Calculations on the (121) surface plane of orthorhombic Sc3Cu4Ge4 (Immm) with r2SCAN (remark: on (121), nearest to Cu) yield an energy of NH3's fragments side by side in r2SCAN of -1.25 eV.